Q: What does DD-PBE0 give for N_O in a-In<sub>2</sub>O<sub>3</sub> (at an O site originally bonded to In at 2.09 Å, In at 2.10 Å, In at 2.17 Å) (remark: a learned potential made the glass; not checked against measurements, and a related check on crystals missed; one site in one model)?
A: The (+1/−1) transition level below the conduction band is 0.62 eV and the (+1/−1) transition level above the valence band is 1.91 eV.

Q: What does RPBE//r2SCAN+rVV10 give for initially bare Cu(110), after adsorbing 5.6 S per nm² (0.72 nm² cell) (remark: r2SCAN+rVV10 missed its lab check on level shifts)?
A: The electron work function is 4.93 eV and the work-function difference, modified minus unmodified surface is 0.63 eV.

Q: What does RPBE//rev-vdW-DF2 give for the reaction Rh(acac)(cod)(g) + 3/4 AlH3(N(CH3)3)(g) → Rh(s) + 3/4 AlH3(g) + CH2CO(g) + 23/4 C2H4(g) + 3/4 HCN(g) + CO(g) (acac: acetylacetonate, cod: 1,5-cyclooctadiene) (remark: this method missed its lab check, putting depositions too far uphill)?
A: The reaction energy (electronic) is 5.80 eV, the Gibbs reaction energy at 200 °C, all gases at 1 bar each is -1.12 eV, the Gibbs reaction energy at 300 °C, all gases at 1 bar each is -2.40 eV and the Gibbs reaction energy at 400 °C, all gases at 1 bar each is -3.66 eV.

Q: What does r2SCAN+rVV10 give for Zr(NEtMe)4 adsorbed on Ru(0001), with a full layer of H in fcc hollows (coverage 0.63 per nm², intact)?
A: The smallest interatomic distance between non-bonded adsorbate H and surface Ru atoms is 2.80 Å, the maximum change in Zr–N bond length upon adsorption is 0.050 Å and the maximum change in C–H bond length upon adsorption is -0.012 Å.